Simulation summary

r²SCAN+U gives Sr₂Ca₃V₃O₁₃ (strontium calcium vanadium oxide) [P1] a V/N of 14.0 Å^3/atom.

HSE06 gives BiRhO₃ (bismuth rhodium oxide) [Pnma] a V/N of 12.6 Å^3/atom.

r2SCAN predicts that Lu₂Hf₃Si₄ (lutetium hafnium silicide) [Pnma] has a V/N of 18.9 Å^3/atom.

r2SCAN predicts that Cu₂SbTe₂ [Pnma] has a V/N of 26.9 Å^3/atom.

r²SCAN+U gives KCu₇W₈O₃₂ (potassium copper tungsten oxide) [C2] a V/N of 11.2 Å^3/atom.

r²SCAN+rVV10 gives CsNbTe₃ (cesium niobium telluride) [C222₁] a V/N of 35.5 Å^3/atom.

r2SCAN gives Hg₄Hf₅N₄ (mercury hafnium nitride) [R3̄m] a V/N of 16.3 Å^3/atom.

r²SCAN+U predicts that NiTi(PO₄)₂ [Pnnm] has a V/N of 10.8 Å^3/atom.

HSEsol predicts that Hg₂₀BeS₂₁ (mercury beryllium sulfide) [P3] has a V/N of 24.3 Å^3/atom.

r2SCAN predicts that Ba₅Ru₈O₂₄(O₂)₂ [C2/m] has a V/N of 15.3 Å^3/atom.

r2SCAN gives sodium lanthanum titanate [Pmc2₁] a V/N of 11.6 Å^3/atom.

r2SCAN predicts that BiPdO₄ (bismuth palladium oxide) [Cmmm] has a V/N of 12.6 Å^3/atom.

HSE06 gives CaHfW2N6 [C2/c] a V/N of 14.2 Å^3/atom.

r2SCAN predicts that Ni₁₆CdGe₁₅ (nickel cadmium germanide) [Pm] has a V/N of 13.4 Å^3/atom.

r²SCAN+rVV10 gives CaTbAlTe4 [Pnma] a V/N of 34.8 Å^3/atom.

r2SCAN predicts that Ir₃S₈ (iridium sulfide) [R3̄] has a V/N of 16.7 Å^3/atom.

r²SCANh gives La₇ThTa₇SiO₃₂ [P1] a V/N of 13.3 Å^3/atom.

r2SCAN gives LiMg2Al2PTe4 [C2] a V/N of 29.0 Å^3/atom.

r²SCAN+rVV10 predicts that Mg₄SnGe₁₁Se₂₄ [P2] has a V/N of 24.7 Å^3/atom.

r²SCAN+rVV10 gives KZr₂Se₄ (potassium zirconium selenide) [Cmcm] a V/N of 24.8 Å^3/atom.

r2SCAN gives Zr₃CTe [Cmcm] a V/N of 18.9 Å^3/atom.

r2SCAN predicts that YPd₄Cu₆Au₂ intermetallic [Cm] has a V/N of 14.6 Å^3/atom.

r²SCAN+U+rVV10 predicts that VO2(OH) [P21/c] has a V/N of 9.9 Å^3/atom.

r2SCAN gives ThMnB₂ (thorium manganese boride) [Pnma] a V/N of 13.4 Å^3/atom.